First-principles data

Task: estimate the transition-state theory on ωB97M-V//r²SCAN+rVV10 result for the reaction C-H* + RuO4 → C-(RuO4·H)* on noncrystalline SiO$_{2}$ with a surface Si-CH$_{3}$ concentration of 4.1 per nm² (1.45 nm² supercell, gas pressure 10 Pa) (remark: r2SCAN+rVV10 missed its lab check on sticking probabilities; a lower, reacted state exists; may include the release of crowding strain; one patch of a glass that a learned potential made; the product can fall back, so it assumes a further step that takes 1 s; the slab may have a lower form).
Answer: common logarithm of the net per-site reaction rate in s⁻¹ at 150 °C, competition from other reactions ignored -9.1, common logarithm of the net per-site reaction rate in s⁻¹ at 250 °C, competition from other reactions ignored -7.3, common logarithm of the net per-site reaction rate in s⁻¹ at 350 °C, competition from other reactions ignored -6.1 and common logarithm of the net per-site reaction rate in s⁻¹ at 450 °C, competition from other reactions ignored -5.2